First-principles data

DFT-HSE06 predicts that Bi2O7Sr2 in Imma (ε_biax = -1% in the (010) plane) has a calculated band-gap energy of 1.81 eV.
DFT-PBEsol gives Ni5Pb in R32 a calculated band-gap energy of 0.00 eV.
DFT (LDA) predicts that Al3C4Nb3Si2 in P-3m1 has a calculated band-gap energy of 0.00 eV.
AM05 gives LiO6Sc2Ta in R3 (under biaxial strain of +2.25% in the (0001) plane, other dimensions fixed) a calculated band-gap energy of 4.21 eV.
DFT-HSE06 predicts that CuMgRhSc in F-43m has a calculated band-gap energy of 0.00 eV.
DFT-HSE06 predicts that L12 Rh3Ti has a calculated band-gap energy of 0.00 eV. When Rh3Ti (Pm-3m) is measured, the band gap is 0 eV (a metal, no gap).
mBJ predicts that Al2GaInN4 in R-3m (at 10 gigapascals) has a calculated band-gap energy of 3.75 eV.
WC gives Ag2CsF3 in Immm a calculated band-gap energy of 0.29 eV.
WC gives Sc6In2CN in Fm-3m a calculated band-gap energy of 0.00 eV.
TASK gives 27R-CSi (ε_biax = -1.6% in the (0001) plane) a calculated band-gap energy of 2.62 eV. Measurements on unstrained CSi (phase not stated) find a band gap of 3.0 eV (indirect, at low temperature).
vdW-DF-cx predicts that Hf3ZrSn2 in P-4m2 (-1.5% biaxial strain in the (001) plane) has a calculated band-gap energy of 0.00 eV.
HSEsol predicts that PbCdSnTe3 in Imm2 has a calculated band-gap energy of 0.00 eV.
HSEsol gives ordered Mg0.75Zn0.25S in Cmmm a calculated band-gap energy of 2.18 eV.
r2SCAN+SOC gives In3SnZn2 in P4/mmm (fixed Mg3Zn2Sn cell) a calculated band-gap energy of 0.00 eV.
HSE12s+SOC predicts that Al2Cs2P2S in C2/m (ε_biax = -1% in the (001) plane) has a calculated band-gap energy of 2.54 eV.
HSEsol predicts that CaFe2Si2 in Fmmm has a calculated band-gap energy of 0.00 eV.
GW (G₀W₀@r2SCAN) gives Fe2PbS4 in I4/m a calculated band-gap energy of 1.30 eV.
rVV10 predicts that Co3Si in P63/mmc (+1.2% uniaxial strain along [0001]) has a calculated band-gap energy of 0.00 eV. Measurements on unstrained Co3Si (phase not stated) find a band gap of 0 eV (metallic, no gap).
HSE12s gives Bi3SbTl4 in P-43m (fixed In4SbBi3 cell) a calculated band-gap energy of 0.00 eV.
v2-sregTM gives AuRh3 in P-6m2 (fixed IrRh3 cell) a calculated band-gap energy of 0.00 eV.
DFT-HSE06 predicts that HfTaCSb in P63mc (on the lattice of HfZrCSb) has a calculated band-gap energy of 0.00 eV.
DFT-HSE06 gives Sb3Se2 in R-3m (-2.4% biaxial strain in the (0001) plane) a calculated band-gap energy of 0.00 eV.
DFT-HSE06 predicts that MgZn3Se4 in P3m1 has a calculated band-gap energy of 2.59 eV.
GW (G₀W₀@PBEsol) gives AgInP2Se5S in P1 a calculated band-gap energy of 1.55 eV.